{"compound": "GaSb (F-43m) with O on 6.25% of the Sb sites (1.1×10²¹ cm⁻³)", "system": "periodic array of neutral dopants, at the undoped r2SCAN+rVV10 lattice, site symmetry 3m", "method": "DFT (r2SCAN)", "remark": "not checked against measurements; another form is close in energy, and other methods may prefer it", "mean NN distance dNN of O [Å]": 2.367, "minimum nearest-neighbour distance of O [Å]": 2.015, "longest bond length around O [Å]": 3.424, "magnitude of the O off-centring from the lattice site [Å]": 0.53, "mean radius R1 of the replaced atom's first coordination shell in the dopant-free host [Å]": 2.643, "calculated lattice-strain contribution to the doping-induced band gap change [eV]": 0.201}